{"formula": "a single Fe adatom on monolayer 1T-ZrS2", "xc": "HSE06//r²SCAN+rVV10", "remark": "the same calculation in r2SCAN+rVV10 missed its lab check on barriers; the program warned about an electronic state; may depend on the cell and k-mesh; assumes that the spin changes freely along the path", "hopping diffusion barrier in the easiest direction [eV]": 0.838}
{"formula": "aqueous cleavage of the Si-O bond of Si(OH)3-OB(OH)3⁻ (a cluster model of borosilicate glass) by F⁻ with NH4⁺", "case": "associative reaction path, 1 M etchant as a preformed complex, 3 added explicit waters", "xc": "ωB97M-V/C-PCM//B3LYP-D4", "remark": "this method missed its lab check", "Gibbs energy of the reactant complex relative to the separated reactants (25 °C) [kJ/mol]": -10.5, "Gibbs energy of the first transition state relative to the separated reactants (Si-F forms, 25 °C) [kJ/mol]": 38.5, "Gibbs energy of the first intermediate relative to the separated reactants (adduct, 25 °C) [kJ/mol]": 26.1, "Gibbs energy of the second intermediate relative to the separated reactants (adduct, 25 °C) [kJ/mol]": 20.2, "Gibbs energy of the third transition state relative to the separated reactants (Si-O breaks, 25 °C) [kJ/mol]": 27.7, "Gibbs energy of the product complex relative to the separated reactants (25 °C) [kJ/mol]": 21.6}
{"formula": "LiNbO3-type lithium metatantalate", "case": "Co interstitial defect (Co_i)", "xc": "r²SCAN with HSE06 band edges", "remark": "a lower state may be missing; less sure for a partly filled d or f shell; the host's gap is unsure", "transition level above valence band (+4/+3) [eV]": 1.26, "transition level below conduction band (+4/+3) [eV]": 4.18, "transition level above valence band (+3/+2) [eV]": 2.91, "transition level below conduction band (+3/+2) [eV]": 2.53, "transition level above valence band (+2/+1) [eV]": 3.49, "transition level below conduction band (+2/+1) [eV]": 1.95}
{"formula": "polar orthorhombic ZrO2 (space group Pca2_1) with 6.25% of the cations replaced by Ca and 6.25% by Mo", "case": "cell and ions relaxed to zero stress, single Zr28Ca2Mo2O64 SQS cell, single-domain state, 1 along the long axis, 3 along P measured from the fluorite phase", "xc": "GGA-PBEsol", "remark": "not checked against measurements", "elastic constant C11 [GPa]": 308, "elastic constant C22 [GPa]": 341, "elastic constant C33 [GPa]": 337, "elastic constant C23 [GPa]": 113, "elastic constant C13 [GPa]": 93, "elastic constant C12 [GPa]": 118}
{"formula": "gaseous WCl5(OSiMe3)", "case": "name: pentachloro(trimethylsiloxo)tungsten", "xc": "G0W0@ωB97X-D3(BJ)//ωB97X-D3(BJ)", "remark": "not checked against measurements", "binding energy of occupied level 13 (counted from the highest, with levels of like energy grouped) [eV]": 15.3, "binding energy of occupied level 14 (counted from the highest, with levels of like energy grouped) [eV]": 15.4, "binding energy of occupied level 15 (counted from the highest, with levels of like energy grouped) [eV]": 18.2, "binding energy of occupied level 16 (counted from the highest, with levels of like energy grouped) [eV]": 22.8, "binding energy of occupied level 17 (counted from the highest, with levels of like energy grouped) [eV]": 23.7, "binding energy of occupied level 18 (counted from the highest, with levels of like energy grouped) [eV]": 24.6}
{"formula": "Ir(111), with a quarter layer of O in fcc hollows (2×2)", "case": "C atom (in C4H11NSi; bonded to 3 H and C; one of 2 alike) of reacted SiH3(NEt2) (split into C4H11NSi (on Ir and O), OH (with O from the slab, with no bond to the surface) and H (on Ir)), coverage 0.98 per nm²", "xc": "RPBE ΔSCF on r²SCAN+rVV10 geometries", "remark": "not checked against measurements; other products may be lower; the hole is probably overscreened in this small cell", "core-level C 1s binding-energy shift (relative to C bonded to 3 H and C in gaseous SiH3(NEt2), after adding the adsorbate-free surface's work function) [eV]": -0.27}
{"formula": "SiF3-OSiF3 + H2O + H3PO4 in water, first intermediate of Si-O bond hydrolysis (cluster model of SiO2)", "case": "3 further explicit waters, etchant at 1 mol/L, associative path; at this point: adduct", "xc": "ωB97M-V/SMD//B3LYP-D4", "Si-O Wiberg bond order (bond to the leaving group)": 0.63, "intrinsic atomic orbital charge on the central Si [e]": 2.06, "intrinsic atomic orbital charge on the leaving O [e]": -1.03}
{"formula": "bixbyite diindium trioxide", "sg": "Ia-3, cubic", "case": "Zn–Zn defect pair (ZnIn–ZnIn), charge -1, spin 1/2, on the In site with 6 O at a mean 2.18 Å and the In site with 6 O at a mean 2.19 Å, about C1 symmetry, nucleus: O with 3 In at 2.15 to 2.21 Å and 1 Zn at 2.25 Å, 2.53 Å from the atom with the most spin", "xc": "HSE06 hybrid DFT", "remark": "this charge is never the stable one", "isotropic ¹⁷O hyperfine coupling a [MHz]": -32.2, "axial ¹⁷O hyperfine coupling b (A∥ = a + 2b) [MHz]": -30.4, "quadrupole coupling eQVzz/h of ¹⁷O [MHz]": -3.04, "field-gradient asymmetry η": 0.66, "net spin on the atom (in its Voronoi cell) [electrons]": 0.182, "net s spin on the atom (in its PAW sphere) [electrons]": 0.005}